Computed values

Q: What does r2SCAN give for wurtzite AlN alloyed with Sr and Hf at 12.5% and 12.5% of the cation sites, respectively (zero pressure, one Al36Sr6Hf6N48 SQS) (remark: not checked against measurements)?
A: The a is 3.277 Å and the cell length c is 5.172 Å.

Q: What does r²SCAN+rVV10 give for lithium and hafnium co-doped AlN, hexagonal BN-like polymorph with planarity enforced, 2.08% and 4.17% of cation sites respectively (zero pressure, one Al45Hf2LiN48 SQS) (remark: not checked against measurements)?
A: The a is 3.311 Å and the cell length c is 4.170 Å.

Task: estimate the LDA result for a periodic (110) heterostructure of alternating B1-phase MgO and ZnO layers (1/1 cation-layer repeat, stress σ = 0, SG P4/mmm, axes a_pc ≤ b_pc) (remark: not checked against measurements).
Answer: lattice constant a 4.194 Å, b lattice parameter 4.194 Å, unit-cell dimension c 4.186 Å and V/f.u. 18.41 Å^3

Task: estimate the PBEsol result for anatase TiO2 with 1 Zn for Ti and 2 Sb for Ti in 16 formula units (lowest arrangement found, stress-free, space group C2, the ideal anatase cell's axes a ≤ b) (remark: not checked against measurements).
Answer: lattice constant a 3.797 Å, b lattice parameter 3.797 Å, unit-cell dimension c 9.684 Å and V/f.u. 34.90 Å^3

Task: estimate the r²SCAN+rVV10 result for calcium and hafnium co-doped Al0.67Sc0.33N, hexagonal BN-like polymorph with planarity enforced, 4.17% and 4.17% of cation sites respectively (zero pressure, one Al28Sc16Hf2Ca2N48 SQS) (remark: not checked against measurements).
Answer: a 3.480 Å and cell length c 4.330 Å

Q: What does PBEsol give for Zn+Hf co-substituted rocksalt Al0.75Sc0.25N (cation-site fractions: 2.08% Zn, 2.08% Hf) (zero pressure, one Al34Sc12HfZnN48 SQS) (remark: not checked against measurements)?
A: The a is 4.191 Å.

Q: What does LDA give for rock-salt MgO with 1 Sc for Mg and 1 N for O in 16 formula units (lowest arrangement found, stress-free, space group I4mm, pseudocubic axes a ≤ b ≤ c) (remark: not checked against measurements)?
A: The lattice constant a is 4.189 Å, the b lattice parameter is 4.189 Å, the unit-cell dimension c is 4.193 Å and the V/f.u. is 18.40 Å^3.

Q: What does PBEsol give for anatase TiO2 with 1 In for Ti and 1 interstitial Li in 16 formula units (lowest arrangement found, stress-free, space group P1, the ideal anatase cell's axes a ≤ b) (remark: not checked against measurements; functionals give different space groups)?
A: The lattice constant a is 3.795 Å, the b lattice parameter is 3.811 Å, the unit-cell dimension c is 9.606 Å and the V/f.u. is 34.74 Å^3.

Task: estimate the LDA result for Mg+Ti co-substituted rocksalt Al0.75Sc0.25N (cation-site fractions: 8.33% Mg, 8.33% Ti) (zero pressure, one Al28Sc12Ti4Mg4N48 SQS) (remark: not checked against measurements).
Answer: a 4.171 Å

Task: estimate the r²SCAN+rVV10 result for wurtzite AlN with Fe on 8.33% of the cation sites (stress-free, one quasi-random Al44Fe4N48 cell) (remark: not checked against measurements).
Answer: a 3.114 Å and cell length c 4.990 Å

Task: estimate the PBEsol result for layered hexagonal (held flat) Zn0.67Mg0.33O with S on 4.17% of the anion sites (stress-free, one quasi-random Zn32Mg16O46S2 cell) (remark: not checked against measurements).
Answer: a 3.459 Å and cell length c 4.447 Å

Q: What does PBEsol give for zinc blende GaN with Zn on 12.5% of the cation sites and Ge on 12.5% of the cation sites (stress-free, one quasi-random Ga36Zn6Ge6N48 cell) (remark: not checked against measurements)?
A: The a is 4.500 Å.